First-principles data

| formula | symmetry | system | method | remark | result |
|---|---|---|---|---|---|
| TaC (tantalum carbide) | Fm$\bar{3}$m | freestanding 0.89-nm-thick (100)-oriented thin film, number of atomic layers N = 4 | RPBE on rescaled r2SCAN geometries | not checked against measurements | excess energy over the bulk crystal (0 K) 0.214 eV/atom; excess energy per nominal surface area (0 K) 1.35 J/m² |
| TiAl intermetallic | P4/mmm | free-standing [001] NW (diameter 1.27 nm), hkl referred to the four-atom cell, 32 atoms/period (Al$_{16}$Ti$_{16}$) | r²SCAN | not checked against measurements; magnetic here, unlike the bulk, perhaps spuriously | excess energy over the bulk crystal (0 K) 0.631 eV/atom; excess energy per nominal surface area (0 K) 2.00 J/m² |
| ScAl intermetallic | Pm$\bar{3}$m | free-standing [110] NW (diameter 0.64 nm), modeled as a periodic Al$_4$Sc$_4$ cell of 8 atoms | r²SCAN | not checked against measurements; magnetic here, unlike the bulk, perhaps spuriously | excess energy over the bulk crystal (0 K) 1.211 eV/atom; excess energy per nominal surface area (0 K) 1.62 J/m² |
| Ni$_2$Al$_3$ intermetallic | P$\bar{3}$m1 | freestanding 0.4-nm-thick (11$\bar{2}$0)-oriented thin film, number of atomic layers N = 2 | r²SCAN | not checked against measurements | excess energy over the bulk crystal (0 K) 0.790 eV/atom; excess energy per nominal surface area (0 K) 1.88 J/m² |
| Al2Sc | Fd-3m | free-standing 1.07 nm thick (100) film, 11 atomic layers, both faces Al-terminated | RPBE on rescaled r2SCAN geometries | not checked against measurements | excess energy over the bulk crystal (0 K, surplus atoms referred to Al metal) 0.260 eV/atom; excess energy per nominal surface area (0 K, surplus atoms referred to Al metal) 1.21 J/m² |
| TiSi$_2$ (titanium silicide) | Fddd | free-standing [001] NW (diameter 1.28 nm), a shortest and c longest, Ti$_{26}$Si$_{52}$ per period, 78 atoms in total | r²SCAN | not checked against measurements; partly reconstructed from the ideal cut; magnetic here, unlike the bulk, perhaps spuriously | excess energy over the bulk crystal (0 K) 0.542 eV/atom; excess energy per nominal surface area (0 K) 1.98 J/m² |
| Pd$_2$Al$_3$ intermetallic | P$\bar{3}$m1 | free-standing [0001] NW (diameter 0.97 nm), modeled as a periodic Al$_{14}$Pd$_{10}$ cell of 24 atoms | r²SCAN | not checked against measurements | excess energy over the bulk crystal (0 K, surplus atoms referred to Pd metal) 0.619 eV/atom; excess energy per nominal surface area (0 K, surplus atoms referred to Pd metal) 1.51 J/m² |
| OsSi (osmium silicide) | Pm$\bar{3}$m | freestanding 1.87-nm-thick (110)-oriented thin film, number of atomic layers N = 9 | PBEsol on rescaled r2SCAN geometries | not checked against measurements | excess energy over the bulk crystal (0 K) 0.176 eV/atom; excess energy per nominal surface area (0 K) 2.07 J/m² |
| PdSi (palladium silicide) | Pnma | freestanding 1.38-nm-thick (010)-oriented thin film, number of atomic layers N = 8 | r²SCAN | not checked against measurements | excess energy over the bulk crystal (0 K) 0.192 eV/atom; excess energy per nominal surface area (0 K) 1.44 J/m² |
| Co | Fm$\bar{3}$m | free-standing [110] NW (diameter 0.87 nm), 14 atoms per period | PBEsol | not checked against measurements | excess energy over the bulk crystal (0 K) 0.848 eV/atom; excess energy per nominal surface area (0 K) 2.85 J/m² |
| Ru$_2$Al$_3$ intermetallic | I4/mmm | free-standing [110] NW (diameter 0.77 nm), modeled as a periodic Al$_9$Ru$_6$ cell of 15 atoms | r²SCAN | not checked against measurements | excess energy over the bulk crystal (0 K) 1.003 eV/atom; excess energy per nominal surface area (0 K) 2.29 J/m² |
| HfN (hafnium nitride) | Fm$\bar{3}$m | freestanding 1.17-nm-thick (111)-oriented thin film, 9-layer slab, Hf-terminated on both sides | PBEsol on rescaled r2SCAN geometries | not checked against measurements | excess energy over the bulk crystal (0 K, surplus atoms referred to Hf metal) 0.263 eV/atom; excess energy per nominal surface area (0 K, surplus atoms referred to Hf metal) 2.18 J/m² |
| NbSi$_2$ (niobium silicide) | P6$_2$22 | freestanding 1.2-nm-thick (10$\bar{1}$0)-oriented thin film, atomic layers: 17, termination: Si on both faces, as-cut spacing to next Si layer: 0.66 Å | PBEsol on rescaled r2SCAN geometries | not checked against measurements | excess energy over the bulk crystal (0 K, surplus atoms referred to diamond Si) 0.309 eV/atom; excess energy per nominal surface area (0 K, surplus atoms referred to diamond Si) 2.05 J/m² |
| Al$_3$Zr intermetallic | I4/mmm | freestanding 1.27-nm-thick (110)-oriented thin film, D0_23 structure, 9-layer slab, both surfaces Al-terminated | RPBE on rescaled r2SCAN geometries | not checked against measurements | excess energy over the bulk crystal (0 K, surplus atoms referred to Al metal) 0.187 eV/atom; excess energy per nominal surface area (0 K, surplus atoms referred to Al metal) 1.08 J/m² |
| Ni | Fm-3m | free-standing 0.47 nm diameter [111] nanowire, 10 atoms per repeat | PBEsol | not checked against measurements | excess energy over the bulk crystal (0 K) 1.585 eV/atom; excess energy per nominal surface area (0 K) 2.87 J/m² |
| Ta$_2$N (tantalum nitride) | P$\bar{3}$m1 | free-standing [2$\bar{1}$$\bar{1}$0] NW (diameter 1.08 nm), modeled as a periodic Ta$_{14}$N$_7$ cell of 21 atoms | r²SCAN | not checked against measurements; magnetic here, unlike the bulk, perhaps spuriously | excess energy over the bulk crystal (0 K) 0.912 eV/atom; excess energy per nominal surface area (0 K) 2.95 J/m² |
| RhSi | Pnma | free-standing 0.93 nm thick (010) film, 6 atomic layers | r²SCAN | not checked against measurements | excess energy over the bulk crystal (0 K) 0.343 eV/atom; excess energy per nominal surface area (0 K) 1.86 J/m² |
| Al$_3$Sc intermetallic | Pm$\bar{3}$m | free-standing [100] NW (diameter 2.53 nm), modeled as a periodic Al$_{90}$Sc$_{30}$ cell of 120 atoms | r²SCAN | not checked against measurements | excess energy over the bulk crystal (0 K) 0.271 eV/atom; excess energy per nominal surface area (0 K) 1.61 J/m² |
| AuAl$_2$ intermetallic | Fm$\bar{3}$m | freestanding 0.8-nm-thick (100)-oriented thin film, 5-layer slab, Al-terminated on both sides | PBEsol on rescaled r2SCAN geometries | not checked against measurements | excess energy over the bulk crystal (0 K, surplus atoms referred to Al metal) 0.466 eV/atom; excess energy per nominal surface area (0 K, surplus atoms referred to Al metal) 1.66 J/m² |
| Pt$_2$Al$_3$ intermetallic | P$\bar{3}$m1 | freestanding 1.17-nm-thick (10$\bar{1}$0)-oriented thin film, 10-layer slab, Al-terminated on both sides | r²SCAN | not checked against measurements | excess energy over the bulk crystal (0 K, surplus atoms referred to Al metal) 0.234 eV/atom; excess energy per nominal surface area (0 K, surplus atoms referred to Al metal) 1.37 J/m² |
| Ni$_2$Si (nickel silicide) | Pnma | free-standing [100] NW (diameter 0.81 nm), modeled as a periodic Ni$_{16}$Si$_8$ cell of 24 atoms | RPBE on rescaled r2SCAN geometries | not checked against measurements; partly reconstructed from the ideal cut | excess energy over the bulk crystal (0 K) 0.638 eV/atom; excess energy per nominal surface area (0 K) 1.87 J/m² |
| PtAl$_2$ intermetallic | Fm$\bar{3}$m | free-standing [110] NW (diameter 1.14 nm), modeled as a periodic Al$_{16}$Pt$_9$ cell of 25 atoms | PBEsol on rescaled r2SCAN geometries | not checked against measurements | excess energy over the bulk crystal (0 K, surplus atoms referred to Pt metal) 0.509 eV/atom; excess energy per nominal surface area (0 K, surplus atoms referred to Pt metal) 1.36 J/m² |
| TiSi (titanium silicide) | Pnma | free-standing [010] NW (diameter 1.36 nm), modeled as a periodic Ti$_{18}$Si$_{18}$ cell of 36 atoms | r²SCAN | not checked against measurements; magnetic here, unlike the bulk, perhaps spuriously | excess energy over the bulk crystal (0 K) 0.629 eV/atom; excess energy per nominal surface area (0 K) 2.33 J/m² |
| W$_2$N (tungsten nitride) | I4$_1$/amd | free-standing [100] NW (diameter 0.57 nm), modeled as a periodic W$_6$N$_3$ cell of 9 atoms | r²SCAN | not checked against measurements; partly reconstructed from the ideal cut; magnetic here, unlike the bulk, perhaps spuriously | excess energy over the bulk crystal (0 K) 1.308 eV/atom; excess energy per nominal surface area (0 K) 2.46 J/m² |
| HfSi$_2$ (hafnium silicide) | Cmcm | freestanding 0.47-nm-thick (110)-oriented thin film, atomic layers: 8, termination: Si on both faces, as-cut spacing to next Si layer: 0.38 Å | RPBE on rescaled r2SCAN geometries | not checked against measurements | excess energy over the bulk crystal (0 K, surplus atoms referred to diamond Si) 0.608 eV/atom; excess energy per nominal surface area (0 K, surplus atoms referred to diamond Si) 1.40 J/m² |
| Al3Hf | I4/mmm | free-standing 3.05 nm thick (112) film, D022 structure, 13 atomic layers | r²SCAN | not checked against measurements | excess energy over the bulk crystal (0 K) 0.114 eV/atom; excess energy per nominal surface area (0 K) 1.64 J/m² |